Calculated properties

RPBE-D3//r²SCAN+rVV10 predicts that atomic F adsorbed on AlN(0001), with three F for every four top Al atoms (areal density of adsorbates: 1.00 nm⁻²) (remark: not checked against measurements; the slab has an unscreened polarization field; a bond of the surface opens) has an energy of adsorption, negative when adsorption is favorable of -2.66 eV and an adsorption energy relative to ½ F2 of -1.68 eV. rev-vdW-DF2 predicts that Ti(CH3CH(CH3)O)4 adsorbed on N/Ti-terminated TiN(100) (remark: this method missed its lab check) has an Ead (negative = bound) of -3.91 eV and a formation energy relative to Ti(s), CH4(g), H2O(g) and H2(g) of 0.33 eV. rev-vdW-DF2 predicts that MoCl5 adsorbed on Mo(110) precovered with 10.7 O per nm² (1.12 nm² cell) (remark: this method missed its lab check on clean surfaces; the layer rearranges into a higher form than its reference, and a lower one may exist; it may split as it lands; the layer has a lower arrangement that the search missed) has an Ead (negative = bound) of -2.73 eV. rev-vdW-DF2//r²SCAN+rVV10 predicts that SiH3Cl adsorbed on fluorinated α-Al2O3(0001), with 15.3 bridging F per nm² (coverage 0.73 per nm², intact) (remark: not checked against measurements) has an energy of adsorption, negative when adsorption is favorable of -0.21 eV. rev-vdW-DF2//r²SCAN+rVV10 predicts that HCl adsorbed on Ge(100)-(2×1), with one H on each dimer atom (coverage 0.78 per nm², intact) (remark: not checked against measurements) has an energy of adsorption, negative when adsorption is favorable of -0.18 eV. rev-vdW-DF2 predicts that AlH2(N(CH3)2) surface species on Al/Sc-terminated Al3Sc(111) (remark: this method missed its lab check) has an Ead (negative = bound) of -2.04 eV and a formation energy relative to Al(s), CH4(g), NH3(g) and H2(g) of 0.33 eV. RPA@PBEsol//r²SCAN+rVV10 predicts that AlCl3 on H-terminated Si0.5Ge0.5(100)-(2×1), with one H per dimer atom (molecular adsorption, coverage 0.82 nm⁻²) (remark: not checked against measurements; one random arrangement of the alloy; counts from the monomer, though the vapour can be largely dimers) has an energy of adsorption, negative when adsorption is favorable of -0.68 eV. ωB97M-V//r²SCAN+rVV10 predicts that MgCp2 adsorbed on fluorinated β-Ga2O3(010), with 2.9 terminal F and 8.7 bridging F per nm² (molecular adsorption, coverage 0.73 nm⁻²) (remark: not checked against measurements; partly dissociated, with a bond stretched by over 18%; the surface is metastable, as it has a lower form; a bond of the surface opens) has an energy of adsorption, negative when adsorption is favorable of -3.38 eV. r²SCAN+rVV10 predicts that NH3 adsorbed on InP(100)-(2×2), ending in P dimers with one H each (coverage 0.72 per nm², intact) (remark: not checked against measurements) has an energy of adsorption, negative when adsorption is favorable of -0.51 eV. RPBE//rev-vdW-DF2 gives CpH adsorbed on Si-terminated TaSi2(10-12) (remark: the same calculation in rev-vdW-DF2 missed its lab check) an Ead (negative = bound) of -0.15 eV and a formation energy with CH4(g) and H2(g) as reference states of 6.35 eV. r²SCAN+rVV10 gives ZrCl4/θ-TaN(0001), bare Ta termination (molecular adsorption, coverage 1.12 nm⁻²) (remark: this method missed its lab check; partly dissociated, with a bond stretched by over 18%; the surface is metastable, as it has a lower form; at best metastable, as a reacted form is lower in r2SCAN+rVV10) an energy of adsorption, negative when adsorption is favorable of -4.14 eV. r²SCAN+rVV10//rev-vdW-DF2 predicts that Ru(acac)2(CO)2 adsorbed on Ru(0001) precovered with 1.9 acac per nm² (1.59 nm² cell, acac: acetylacetonate) (remark: the same calculation in rev-vdW-DF2 missed its lab check on clean surfaces) has an Ead (negative = bound) of -3.17 eV and a ΔE_ads relative to the clean surface (positive = weaker adsorption) of 0.52 eV. HSE06-D3//r²SCAN+rVV10 gives EtOH adsorbed on fluorinated monoclinic HfO2(-111), with 18.3 F per nm² (molecular adsorption, coverage 0.76 nm⁻²) (remark: not checked against measurements; the surface is metastable, as it has a lower form; a bond of the surface opens) an energy of adsorption, negative when adsorption is favorable of -1.43 eV. RPBE//rev-vdW-DF2 predicts that AlH3(N(CH3)3) adsorbed on Al-terminated Al3Ti(110) (remark: the same calculation in rev-vdW-DF2 missed its lab check) has an Ead (negative = bound) of -0.62 eV and a formation energy relative to Al(s), CH4(g), NH3(g) and H2(g) of 2.75 eV. r²SCAN+rVV10//rev-vdW-DF2 predicts that AlH2I* on Al-terminated RuAl(100) (remark: the same calculation in rev-vdW-DF2 missed its lab check) has an Ead (negative = bound) of -2.87 eV and an E_form (ref. Al(s), HI(g), H2(g)) of -2.86 eV. RPBE-D3//r²SCAN+rVV10 gives fluorine adatom on the clean GaAs (110) surface (areal density of adsorbates: 0.74 nm⁻²) (remark: the same calculation in r2SCAN+rVV10 missed its lab check) an energy of adsorption, negative when adsorption is favorable of -3.60 eV and an adsorption energy relative to ½ F2 of -2.62 eV. RPBE-D3//r²SCAN+rVV10 gives hexafluoroacetylacetone (enol) adsorbed on 4H-SiC(0001), with one OH on each top Si atom (molecular adsorption, coverage 1.02 nm⁻²) (remark: not checked against measurements; an idealized termination) an energy of adsorption, negative when adsorption is favorable of -0.46 eV. rev-vdW-DF2//r²SCAN+rVV10 predicts that 3-hexyne adsorbed on hydroxylated anatase TiO2(001), with 4.7 terminal OH per nm² (coverage 0.78 per nm², intact) (remark: not checked against measurements; the real surface's reconstruction is left out) has an energy of adsorption, negative when adsorption is favorable of -0.66 eV. r²SCAN+rVV10 predicts that tricarbonyl(1,3-cyclohexadiene)ruthenium adsorbed on amorphous Si2N2O with 1.7 NH2, 3.4 OH and 3.4 NH per nm² (molecular adsorption, coverage 0.85 nm⁻²) (remark: not checked against measurements; one small patch, and a learned potential made the glass; the surface is metastable, as it has a lower form) has an energy of adsorption, negative when adsorption is favorable of -0.81 eV. rev-vdW-DF2//r²SCAN+rVV10 gives (3-aminopropyl)triethoxysilane adsorbed on amorphous SiO2 with 4.1 F per nm² (molecular adsorption, coverage 0.69 nm⁻²) (remark: not checked against measurements; one small patch, and a learned potential made the glass; the surface is metastable, as it has a lower form) an energy of adsorption, negative when adsorption is favorable of -1.11 eV. RPBE-D3//r²SCAN+rVV10 predicts that In(CH3)3 adsorbed on the clean Cu2O(111) surface (molecular adsorption, coverage 0.81 nm⁻²) (remark: not checked against measurements; partly dissociated, with a bond stretched by over 18%; the surface is metastable, as it has a lower form) has an energy of adsorption, negative when adsorption is favorable of -2.13 eV. rev-vdW-DF2 gives NH3 adsorbed on Si-terminated TiSi(210) (axes b < c < a) (remark: this method missed its lab check) an Ead (negative = bound) of -1.20 eV. r²SCAN+rVV10//rev-vdW-DF2 gives RhCp(CO)2 adsorbed on Rh(111) precovered with 10.2 O per nm² (cell cross-section 1.57 nm^2) (remark: the same calculation in rev-vdW-DF2 missed its lab check on clean surfaces; the slab's lower magnetic state isn't used) an Ead (negative = bound) of -2.99 eV. RPBE-D3//r²SCAN+rVV10 predicts that atomic H adsorbed on amorphous Si3N4 with 4.3 F and 4.3 NH per nm² (areal density of adsorbates: 0.86 nm⁻²) (remark: not checked against measurements; one small patch, and a learned potential made the glass; the surface is metastable, as it has a lower form) has an energy of adsorption, negative when adsorption is favorable of -0.75 eV and an adsorption energy relative to ½ H2 of 1.54 eV. ωB97M-V//r²SCAN+rVV10 predicts that TaF5 on OH/H-terminated Si(100)-(2×1), one of each per dimer, with the OH groups all on one side of the dimer row (molecular adsorption, coverage 0.85 nm⁻²) (remark: not checked against measurements; counts from the monomer, though the vapour can be largely dimers) has an energy of adsorption, negative when adsorption is favorable of -1.57 eV. optB88-vdW//rev-vdW-DF2 predicts that CO2 on Si-terminated tetragonal WSi2(112) (remark: the same calculation in rev-vdW-DF2 missed its lab check) has an Ead (negative = bound) of -0.96 eV and a formation energy w.r.t. H2O(g) + CH4(g) + H2(g) of 0.91 eV. optB88-vdW//rev-vdW-DF2 predicts that CH2CO adsorbed at the Si-terminated (011) face of MnP-structured RhSi, with axes b < a < c (remark: the same calculation in rev-vdW-DF2 missed its lab check) has an Ead (negative = bound) of -1.63 eV and a formation energy w.r.t. CH4(g) + H2O(g) + H2(g) of 2.15 eV. r²SCAN+rVV10//rev-vdW-DF2 predicts that CH3CCH* on the Si-terminated hexagonal MoSi2(10-11) surface (remark: the same calculation in rev-vdW-DF2 missed its lab check) has an Ead (negative = bound) of -2.85 eV and a formation energy with CH4(g) and H2(g) as reference states of 2.46 eV. RPBE gives O adatom on clean Ni(100) (areal density of adsorbates: 1.04 nm⁻²) (remark: the same calculation in r2SCAN+rVV10 missed its lab check) an energy of adsorption, negative when adsorption is favorable of -5.18 eV and an adsorption energy relative to ½ O2 of -2.28 eV. optB88-vdW predicts that Si(OEt)4 adsorbed on bare C54-TiSi2(001) (coverage 0.64 per nm², intact) (remark: not checked against measurements; the thin slab distorts; the surface is metastable, as it has a lower form) has an energy of adsorption, negative when adsorption is favorable of -2.09 eV. optB88-vdW//rev-vdW-DF2 predicts that Al(N(CH3)2)2Cl(ads) on aluminum/iridium-terminated IrAl(110) (remark: the same calculation in rev-vdW-DF2 missed its lab check) has an Ead (negative = bound) of -3.14 eV and a formation energy relative to Al(s), CH4(g), NH3(g), HCl(g) and H2(g) of -1.28 eV. optB88-vdW//rev-vdW-DF2 gives NiCp2 adsorbed on Ni/Si-terminated NiSi(111) (remark: the same calculation in rev-vdW-DF2 missed its lab check) an Ead (negative = bound) of -1.91 eV and an E_form (ref. Ni(s), CH4(g), H2(g)) of 10.96 eV.